compound & space group & functional & result \\
\hline
rhombohedral CaPuBr$_6$ & R-3 & r2SCAN+U & electrons per atom (filled shells, Pu 6d) 2.2; electrons per atom (filled shells, Pu 5f) 4.9; band centre from the valence band top (filled shells, Pu 5f) -1.86 eV; electrons per atom (filled shells, Br 4p) 5.4; band centre from the valence band top (filled shells, Br 4p) -1.30 eV \\
monoclinic Hf$_2$(AsO$_4$)$_2$(SO$_4$) & Cc & r2SCAN & electrons per atom (filled shells, Hf 5d) 1.7; band centre from the valence band top (filled shells, Hf 5d) -3.51 eV; electrons per atom (filled shells, As 4s) 0.5; band centre from the valence band top (filled shells, As 4s) -8.26 eV; electrons per atom (filled shells, As 4p) 1.1; band centre from the valence band top (filled shells, As 4p) -4.54 eV \\
monoclinic KLiCeO$_3$ & P2$_1$/m & r2SCAN & electrons per atom (filled shells, O 2p) 4.9; band centre from the valence band top (filled shells, O 2p) -1.12 eV \\
YTeO3(NO3) & Cmce & r2SCAN+rVV10 & electrons per atom (filled shells, Y 4d) 1.1; band centre from the valence band top (filled shells, Y 4d) -3.11 eV; electrons per atom (filled shells, N 2p) 1.8; band centre from the valence band top (filled shells, N 2p) -8.60 eV; electrons per atom (filled shells, Te 5s) 1.3; band centre from the valence band top (filled shells, Te 5s) -7.66 eV \\
Y2GaSi3 & Imm2 & r2SCAN & electrons per atom (filled shells, Si 3p) 2.9; band centre from the Fermi level (filled shells, Si 3p) -4.47 eV \\
monoclinic EuCl$_3$·6H$_2$O & P2/c & r2SCAN+rVV10 & electrons per atom (filled shells, Eu 5d) 1.1; band centre from the valence band top (filled shells, Eu 5d) -2.68 eV; electrons per atom (filled shells, Eu 4f) 6.1; band centre from the valence band top (filled shells, Eu 4f) -0.82 eV; electrons per atom (filled shells, O 2p) 5.0; band centre from the valence band top (filled shells, O 2p) -3.58 eV \\
monoclinic Zr$_2$TiS$_4$ & C2/m & r2SCAN & electrons per atom (filled shells, Zr 4d) 3.0; electrons per atom (filled shells, Ti 3d) 2.8; band centre from the Fermi level (filled shells, Ti 3d) -2.35 eV; electrons per atom (filled shells, S 3p) 4.6; band centre from the Fermi level (filled shells, S 3p) -4.58 eV \\
monoclinic C$_{14}$H$_2$F$_{10}$N$_2$O$_2$ & P2$_1$/c & r2SCAN+rVV10 & electrons per atom (filled shells, N 2p) 3.7; band centre from the valence band top (filled shells, N 2p) -5.80 eV; electrons per atom (filled shells, F 2p) 5.2; band centre from the valence band top (filled shells, F 2p) -6.10 eV \\
monoclinic LaAuZn$_{11}$ & C2/m & r2SCAN & electrons per atom (filled shells, La 5d) 3.4; band centre from the Fermi level (filled shells, La 5d) -2.09 eV; electrons per atom (filled shells, La 4f) 0.2; band centre from the Fermi level (filled shells, La 4f) -1.91 eV; electrons per atom (filled shells, Au 5d) 9.7; band centre from the Fermi level (filled shells, Au 5d) -5.38 eV \\
tetragonal CoPtSbO$_6$ & P4$_2$nm & r2SCAN+U & electrons per atom (filled shells, Sb 5p) 1.0; band centre from the valence band top (filled shells, Sb 5p) -5.72 eV; electrons per atom (filled shells, O 2p) 5.0; band centre from the valence band top (filled shells, O 2p) -3.77 eV \\
CsAlP2Se7 & C2 & r2SCAN+rVV10 & electrons per atom (filled shells, Cs 5p) 6.0; band centre from the valence band top (filled shells, Cs 5p) -7.71 eV; electrons per atom (filled shells, Al 3p) 1.8; electrons per atom (filled shells, P 3p) 3.0; electrons per atom (filled shells, Se 4p) 4.4; band centre from the valence band top (filled shells, Se 4p) -2.18 eV \\
monoclinic Ag$_2$AuF$_3$ & C2/m & r2SCAN & electrons per atom (filled shells, Ag 4d) 9.7; band centre from the Fermi level (filled shells, Ag 4d) -2.34 eV; electrons per atom (filled shells, Au 5d) 9.7; band centre from the Fermi level (filled shells, Au 5d) -2.68 eV; electrons per atom (filled shells, F 2p) 5.7; band centre from the Fermi level (filled shells, F 2p) -3.84 eV \\
ScTaIr2 & Pm & r2SCAN & electrons per atom (filled shells, Sc 3d) 1.9; band centre from the Fermi level (filled shells, Sc 3d) -2.87 eV; electrons per atom (filled shells, Ta 5d) 3.9; band centre from the Fermi level (filled shells, Ta 5d) -3.09 eV; electrons per atom (filled shells, Ir 5d) 8.0; band centre from the Fermi level (filled shells, Ir 5d) -3.21 eV \\
orthorhombic Sc$_5$Sb$_4$Se & Immm & r2SCAN & electrons per atom (filled shells, Se 4p) 4.8; band centre from the Fermi level (filled shells, Se 4p) -4.67 eV \\
monoclinic SrAuZn$_{11}$ & C2/m & r2SCAN & electrons per atom (filled shells, Au 5d) 9.8; band centre from the Fermi level (filled shells, Au 5d) -5.35 eV; electrons per atom (filled shells, Zn 3d) 10; band centre from the Fermi level (filled shells, Zn 3d) -7.64 eV \\
hexagonal LaMg$_2$Ga$_6$ & P6/mmm & r2SCAN & electrons per atom (filled shells, La 5d) 2.2; band centre from the Fermi level (filled shells, La 5d) -2.39 eV; electrons per atom (filled shells, La 4f) 0.1; band centre from the Fermi level (filled shells, La 4f) -1.81 eV; electrons per atom (filled shells, Ga 4s) 1.0; band centre from the Fermi level (filled shells, Ga 4s) -7.04 eV \\
orthorhombic Rh$_2$SnP & Pmmn & r2SCAN & electrons per atom (filled shells, P 3p) 3.3; band centre from the Fermi level (filled shells, P 3p) -5.63 eV \\
SrPdPtSi2 & I-4m2 & r2SCAN & electrons per atom (filled shells, Pd 4d) 9.3; band centre from the Fermi level (filled shells, Pd 4d) -3.88 eV; electrons per atom (filled shells, Pt 5d) 9.1; band centre from the Fermi level (filled shells, Pt 5d) -4.09 eV; electrons per atom (filled shells, Si 3p) 3.1; band centre from the Fermi level (filled shells, Si 3p) -3.59 eV \\
triclinic Ni$_2$CoV$_3$(PO$_4$)$_6$ & P1 & r2SCAN+U & electrons per atom (filled shells, P 3p) 1.0; band centre from the valence band top (filled shells, P 3p) -6.70 eV; electrons per atom (filled shells, O 2p) 5.0; band centre from the valence band top (filled shells, O 2p) -4.52 eV \\
hexagonal Ba$_3$InB$_9$O$_{18}$ & P6$_3$/m & r2SCAN & electrons per atom (filled shells, Ba 5p) 5.9; band centre from the valence band top (filled shells, Ba 5p) -9.97 eV; electrons per atom (filled shells, In 5s) 0.5; band centre from the valence band top (filled shells, In 5s) -5.15 eV; electrons per atom (filled shells, In 5p) 0.8; band centre from the valence band top (filled shells, In 5p) -3.66 eV \\
Au3GaSn & C2/m & r2SCAN & electrons per atom (filled shells, Sn 5s) 1.6; band centre from the Fermi level (filled shells, Sn 5s) -7.21 eV; electrons per atom (filled shells, Sn 5p) 2.6; band centre from the Fermi level (filled shells, Sn 5p) -3.79 eV \\
rhombohedral C$_8$H$_{24}$F$_6$N$_2$Tc & R-3 & r2SCAN+rVV10 & electrons per atom (filled shells, N 2p) 2.4; band centre from the valence band top (filled shells, N 2p) -6.44 eV; electrons per atom (filled shells, H 1s) 0.6; band centre from the valence band top (filled shells, H 1s) -5.61 eV; electrons per atom (filled shells, Tc 4d) 4.5; band centre from the valence band top (filled shells, Tc 4d) -3.17 eV \\
kagome LuV$_6$Sn$_6$ & - & r2SCAN & electrons per atom (filled shells, Sn 5s) 1.4; band centre from the Fermi level (filled shells, Sn 5s) -7.72 eV; electrons per atom (filled shells, Sn 5p) 2.9; band centre from the Fermi level (filled shells, Sn 5p) -3.06 eV \\
orthorhombic IrInSn$_3$ & Pmma & r2SCAN & electrons per atom (filled shells, Ir 5d) 8.2; band centre from the Fermi level (filled shells, Ir 5d) -3.04 eV; electrons per atom (filled shells, In 5s) 1.2; band centre from the Fermi level (filled shells, In 5s) -5.89 eV; electrons per atom (filled shells, In 5p) 1.9; band centre from the Fermi level (filled shells, In 5p) -3.87 eV \\